Calculated properties

Formula  Symmetry  System  Functional  Volume per atom [Å³/atom]
SnSi3  P-3m1  at 4.5 GPa  DFT (PBEsol)  22.0